| Formula | Symmetry | Method | Permittivity at 633 nm (ε1) | Permittivity at 633 nm (ε2) |
|---|---|---|---|---|
| Se4 Ta1 Ti1 | P2/m | r2SCAN+rVV10 | -0.16 | 6.0 |
| Al3 V5 | I4/mmm | DFT (r2SCAN) | 2.4 | 24 |
| IrB3 | P63/mmc | DFT (r2SCAN) | -3.9 | 7.3 |
| Ru5 Si2 Ta1 Y2 | P4/mbm | DFT (r2SCAN) | 17 | 17 |
| Al2 O8 Si2 Yb1 | P-3c1 | DFT (r2SCAN) | 2.9 | 0.05 |
| As2 Ge1 La6 Se3 | C2/m | r2SCAN+rVV10 | 5.6 | 4.6 |
| Ga8 Mg3 Sr3 | Immm | DFT (r2SCAN) | 2.3 | 29 |
| La2CuS4 | P21/m | DFT (r2SCAN) | 7.2 | 1.6 |
| C1 Nb1 S2 Ta1 | P3m1 | r2SCAN+rVV10 | 7.9 | 3.5 |
| S3 Sn1 Ta1 | Pnma | r2SCAN+rVV10 | 2.7 | 12 |
| Al3 Cu1 Pt1 | P2<sub>1</sub>/m | DFT (r2SCAN) | -5.4 | 14 |
| Co3 Rh2 | C2/m | DFT (r2SCAN) | -9.2 | 32 |